1. ion-pair production in the gas phase (e + MoO2FCl → MoO2Cl⁺ + F⁻ + e): ωB97M-V//ωB97X-D3(BJ) (remark: not checked against measurements) thermochemical threshold Eth(0 K) 11.58 eV
2. the gas-phase ion-pair formation e⁻ + GaBrI → GaBr⁺ + I⁻ + e⁻: PBE0-D3(BJ)//ωB97X-D3(BJ) (remark: not checked against measurements) thermochemical threshold Eth(0 K) 7.64 eV
3. electron-impact cracking of MoCl2I gas to MoClI⁺ + Cl + 2e⁻: r2SCAN-D4//ωB97X-D3(BJ) (remark: not checked against measurements) thermochemical threshold Eth(0 K) 12.24 eV
4. ionizing collision of an electron with a free Zr(O)H molecule producing ZrO + H⁺ + 2e: ωB97M-V//ωB97X-D3(BJ) (remark: not checked against measurements; a ground state's spin is unsure; spin-contaminated) thermochemical threshold Eth(0 K) 16.22 eV
5. ion-pair production in the gas phase (e + S2F2 → SSF⁺ + F⁻ + e), parent molecule: disulfur difluoride: B2GP-PLYP-D3(BJ)//ωB97X-D3(BJ) (remark: not checked against measurements) thermochemical threshold Eth(0 K) 8.90 eV
6. loss of Cl⁻ from C2H3Cl on gas-phase electron attachment to leave neutral C2H3, parent molecule: chloroethylene: CCSD(T)//ωB97X-D3(BJ) (remark: not checked against measurements) thermochemical threshold Eth(0 K) 0.46 eV
7. the gas-phase dissociative ionization e⁻ + AsH2Et → AsHEt⁺ + H + 2 e⁻: PBE0-D3(BJ)//ωB97X-D3(BJ) (remark: not checked against measurements) thermochemical threshold Eth(0 K) 10.90 eV
8. gas-phase dissociative ionization e⁻ + Ru(EtCp)Me → RuMe + EtCp⁺ + 2 e⁻: PBE0-D3(BJ)//ωB97X-D3(BJ) (remark: not checked against measurements; a ground state's spin is unsure) thermochemical threshold Eth(0 K) 11.57 eV
9. reaction W(CO)5(N2)(g) + e⁻ → W(CO)4(N2)(g) + CO⁺(g) + 2e⁻: B2GP-PLYP-D3(BJ)//ωB97X-D3(BJ) (remark: not checked against measurements) thermochemical threshold Eth(0 K) 16.03 eV
10. the gas-phase dissociative electron attachment e⁻ + ZrCp(OH) → ZrCp + OH⁻: CCSD(T)//ωB97X-D3(BJ) (remark: not checked against measurements; a ground state's spin is unsure) thermochemical threshold Eth(0 K) 4.02 eV
11. Rh(CO)⁺ + SiH3 + 2e⁻ channel in electron ionization of gas-phase Rh(SiH3)(CO): B2GP-PLYP-D3(BJ)//ωB97X-D3(BJ) (remark: not checked against measurements) thermochemical threshold Eth(0 K) 11.03 eV
12. the gas-phase dissociative ionization e⁻ + FeBr2(CO)4 → FeBr(CO)4⁺ + Br + 2 e⁻: r2SCAN-D4//ωB97X-D3(BJ) (remark: not checked against measurements; a ground state's spin is unsure) thermochemical threshold Eth(0 K) 10.27 eV
13. gas-phase dissociative electron attachment e⁻ + Co(MeCp)(CO)2 → Co(CO)2 + MeCp⁻: B2GP-PLYP-D3(BJ)//ωB97X-D3(BJ) (remark: not checked against measurements; spin-contaminated) thermochemical threshold Eth(0 K) 2.21 eV
14. ionizing collision of an electron with a free WClBr3 molecule producing WBr3 + Cl⁺ + 2e: CCSD(T)//ωB97X-D3(BJ) (remark: not checked against measurements) thermochemical threshold Eth(0 K) 16.70 eV
15. the gas-phase ion-pair formation e⁻ + SiH3(NC4H8) → SiH2(NC4H8)⁺ + H⁻ + e⁻, ligand: pyrrolidino: B2GP-PLYP-D3(BJ)//ωB97X-D3(BJ) (remark: not checked against measurements) thermochemical threshold Eth(0 K) 9.24 eV
16. gas-phase ion-pair formation e⁻ + cyclohexanone → C6H9O⁺ (SMILES O=C1[CH]CCCC1) (rearranged) + H⁻ + e⁻: B2GP-PLYP-D3(BJ)//ωB97X-D3(BJ) (remark: not checked against measurements) thermochemical threshold Eth(0 K) 10.74 eV
17. SiF⁻ + Br dissociation channel of electron attachment to an isolated SiFBr molecule: B2GP-PLYP-D3(BJ)//ωB97X-D3(BJ) (remark: not checked against measurements) thermochemical threshold Eth(0 K) 3.10 eV
18. Ta(OH)2⁻ + O dissociation channel of electron attachment to an isolated TaO(OH)2 molecule: PBE0-D3(BJ)//ωB97X-D3(BJ) (remark: not checked against measurements) thermochemical threshold Eth(0 K) 7.37 eV
19. electron-impact cracking of BClI2 gas to BClI⁺ + I + 2e⁻: PBE0-D3(BJ)//ωB97X-D3(BJ) (remark: not checked against measurements) thermochemical threshold Eth(0 K) 10.49 eV
20. electron-impact cracking of ReO3Cl gas to ReO3⁺ + Cl + 2e⁻: B2GP-PLYP-D3(BJ)//ωB97X-D3(BJ) (remark: not checked against measurements) thermochemical threshold Eth(0 K) 14.57 eV
21. TiO⁻ + Br dissociation channel of electron attachment to an isolated TiOBr molecule: B2GP-PLYP-D3(BJ)//ωB97X-D3(BJ) (remark: not checked against measurements) thermochemical threshold Eth(0 K) 2.90 eV
22. the gas-phase dissociative ionization e⁻ + YCl3(NCMe) → YCl2(NCMe)⁺ + Cl + 2 e⁻, NCMe: acetonitrile: B2GP-PLYP-D3(BJ)//ωB97X-D3(BJ) (remark: not checked against measurements) thermochemical threshold Eth(0 K) 10.89 eV
23. the gas-phase dissociative ionization e⁻ + AlMe(OtBu) → AlMe⁺ + OtBu + 2 e⁻: ωB97M-V//ωB97X-D3(BJ) (remark: not checked against measurements) thermochemical threshold Eth(0 K) 11.02 eV
24. the gas-phase dissociative electron attachment e⁻ + GeH2(SiH3) → GeH2 + SiH3⁻: B2GP-PLYP-D3(BJ)//ωB97X-D3(BJ) (remark: not checked against measurements) thermochemical threshold Eth(0 K) 0.87 eV